Calculated properties

r2SCAN run on hexagonal Zn6CdZr2 [P6/mmm, #191] finished: calculated density = 7.442 g/cm^3, mean nearest-neighbour distance = 2.644 Å, lattice constant a = 7.520 Å, c lattice constant = 3.131 Å, average of the 14 shortest interatomic distances from the Cd site = 2.987 Å
PBEsol run on orthorhombic magnesium ditelluride [Pnnm, #58] finished: theoretical smallest direct gap = 0.598 eV
PBEsol run on tetragonal Zn4PdCu2 [I4/mmm, #139] finished: formation energy = -0.15 eV atom⁻¹
HSE06 run on tetragonal Ru2VTa [P4/mmm, #123], in the ZrVRu2 lattice finished: density of states within about 0.2 eV of the Fermi energy = 0.444 states/eV per atom, DOS spin polarization near EF = 68.49 %, largest atomic spin magnetic moment = 1.881 μ_B
r2SCAN+rVV10 run on hexagonal SnSTe [P-6m2, #187], in the TiSTe lattice finished: softest optical mode frequency at q = 0 (negative if unstable) = 30.39 cm^-1
PBEsol run on trigonal In2B4As3Sb3 [P3m1, #156] finished: density of states within about 0.4 eV of the Fermi energy = 0.131 states/eV per atom
MGGAC run on orthorhombic CoIrRuNb [Pmmm, #47], at p = 4.5 GPa finished: theoretical band gap = 0.00 eV
vdW-DF-C09 run on tetragonal LaSi2NbO8 [I-4, #82] (remark: doubtful: it includes the strain energy of another functional's geometry) finished: formation energy = -2.99 eV atom⁻¹
BEEF-vdW run on Heusler NbCo2Al [Fm-3m], +1.6% biaxial strain in the (001) plane finished: softest optical mode frequency at q = 0 (negative if unstable) = 202.2 cm^-1
r2SCAN+rVV10 run on La2IrCuC [P4/mmm] finished: density of states within about 0.2 eV of the Fermi energy = 0.402 states/eV per atom
r2SCAN+D3(BJ) run on triclinic NbS2F2 [P-1, #2], at p = 1 GPa finished: softest optical mode frequency at q = 0 (negative if unstable) = 123.5 cm^-1
LDA run on beta-selenium dioxide finished: theoretical smallest direct gap = 3.752 eV